Calculated properties

ordered Sc₀.₃₇₅Ga₀.₁₂₅Al₀.₅N (space group Cm, #8), -2% equibiaxial strain in (010)
functional: DFT (r2SCAN)
remark: doubtful
directionally averaged hole effective mass (harmonic mean): 3.168 m0

GeO₆TaY (space group P3̄1m, #162)
functional: DFT (r2SCAN)
remark: doubtful
directionally averaged hole effective mass (harmonic mean): 3.901 m0